## AgCuO [#67]
DFT (r2SCAN) results
remark: doubtful: the cell and its end members may not have kept one structure
energy of mixing ΔE_mix (reference states: Cu2O and Ag2O, both in space group Pn-3m): -37.33 meV atom⁻¹